Task: estimate the rev-vdW-DF2 result for AlH(CH₃)₂Cl* → AlH(CH₃)Cl* + CH₃* on Al-terminated θ-CuAl₂(001) (remark: this method missed its lab check; an adsorbate has partly split).
Answer: activation barrier from the adsorbed reactant 0.42 eV

Q: What does RPBE//rev-vdW-DF2 give for CNH₂* → NH₂* + C* on Si-terminated PtSi(011) (b < a < c setting) (remark: the surface itself rearranges; a much lower path may exist)?
A: The activation barrier from the adsorbed reactant is 1.87 eV.

Task: estimate the optB88-vdW//rev-vdW-DF2 result for the reaction CCCHCO* → CHCO* + C2* on W(110) (remark: the same calculation in rev-vdW-DF2 missed its lab check).
Answer: activation barrier from the adsorbed reactant 0.82 eV

Q: What does rev-vdW-DF2 give for the elementary step CH₂CHCHCH₂* + * → CH₂CHCCH₂* + H* on Rh(111) (remark: this method missed its lab check)?
A: The activation barrier from the adsorbed reactant is 0.43 eV and the energy of the transition state relative to the gas-phase reactant is -1.89 eV.

Q: What does r²SCAN+rVV10//rev-vdW-DF2 give for the reaction Ru(chd)(CO)3* → Ru(cyclo[CH2CHCHCHCHCH])(CO)3* + H* on Ru(0001) precovered with 3.8 NH per nm² (1.59 nm² cell, chd: 1,3-cyclohexadiene) (remark: the same calculation in rev-vdW-DF2 missed its lab check on clean surfaces' barriers)?
A: The activation barrier from the adsorbed reactant is 0.59 eV, the energy of the transition state relative to the gas-phase reactant is -3.19 eV and the energy of the transition state less that on the clean surface, both relative to the gas is 0.68 eV.

Q: What does r²SCAN+rVV10//rev-vdW-DF2 give for the reaction CCN* → CN* + C* on Si-terminated TaSi2(10-12) (remark: the same calculation in rev-vdW-DF2 missed its lab check; the surface itself rearranges)?
A: The activation barrier from the adsorbed reactant is 1.53 eV.

Q: What does optB88-vdW//rev-vdW-DF2 give for the reaction C2H2* → 2 CH* on Si-terminated C49-TiSi2(021) (axes a < c < b) (remark: the same calculation in rev-vdW-DF2 missed its lab check)?
A: The activation barrier from the adsorbed reactant is 0.75 eV and the energy of the transition state relative to the gas-phase reactant is -1.59 eV.

Q: What does RPBE//rev-vdW-DF2 give for the reaction Ru(tmm)* → Ru(CH2C(CH)CH2)* + H* on Al-terminated RuAl(100) (tmm: trimethylenemethane) (remark: the barrier may be too low, as DFT didn't follow the whole path)?
A: The activation barrier from the adsorbed reactant is 1.77 eV.

Task: estimate the rev-vdW-DF2 result for dissociation of adsorbed cyclo[CH₂CH₂CH₂CH₂CH₂CH] into cyclo[CH₂CH₂CH₂CH₂CHCH]* and H* on Mo(321) (remark: this method missed its lab check).
Answer: activation barrier from the adsorbed reactant 0.17 eV

Task: estimate the optB88-vdW//rev-vdW-DF2 result for the reaction cyclo[CH(SiCl)CHCHCHCH]* → cyclo[CH(Si)CHCHCHCH]* + Cl* on Si-terminated ZrSi2(021) (axes c < a < b) (remark: the same calculation in rev-vdW-DF2 missed its lab check).
Answer: activation barrier from the adsorbed reactant 0.34 eV

Q: What does optB88-vdW//rev-vdW-DF2 give for the elementary step CF₃C(O)CC(O)O* + * → CF₃C(O)CCO* + O* on Cu(111) (remark: the same calculation in rev-vdW-DF2 missed its lab check)?
A: The activation barrier from the adsorbed reactant is 0.51 eV.

Q: What does optB88-vdW//rev-vdW-DF2 give for scission of surface-bound CH₃N(CH₂)CH₂CH₂N(CH₃)CH₃ into surface-bound CH₃N(CH₃)CH₂CH₂NCH₃ and CH₂ on the Ni/Si termination of NiSi(111) (remark: the same calculation in rev-vdW-DF2 missed its lab check)?
A: The activation barrier from the adsorbed reactant is 0.76 eV.

Task: estimate the RPBE//rev-vdW-DF2 result for the dissociation of adsorbed SiCl₃I into adsorbed SiCl₂I and adsorbed Cl on the Ru/Si-terminated (110) surface of CsCl-type RuSi (remark: only an estimate, as no saddle converged; the reactant is unbound in this method, so this means little).
Answer: activation barrier from the adsorbed reactant 0.58 eV

Q: What does optB88-vdW//rev-vdW-DF2 give for the surface reaction SiH₂I_ads → SiHI_ads + H_ads on CoSi(100), Co/Si termination (remark: the same calculation in rev-vdW-DF2 missed its lab check; the top lies below the separated reactants or products)?
A: The activation barrier from the adsorbed reactant is 0.24 eV.

Task: estimate the rev-vdW-DF2 result for the dissociation of adsorbed MoO(NH)Cl₃ into adsorbed MoONCl₃ and H on Mo/N-terminated β-Mo₂N(001) (remark: this method missed its lab check; a much lower path may exist).
Answer: activation barrier from the adsorbed reactant 1.87 eV

Q: What does optB88-vdW//rev-vdW-DF2 give for Me-amd loss from adsorbed Al(Me-amd)Cl₂, giving AlCl₂* + Me-amd*, on Al/Co-terminated CoAl(110) (Me-amd: N,N'-dimethylacetamidinate) (remark: the same calculation in rev-vdW-DF2 missed its lab check; the top lies below the separated reactants or products)?
A: The activation barrier from the adsorbed reactant is 0.11 eV and the energy of the transition state relative to the gas-phase reactant is -1.90 eV.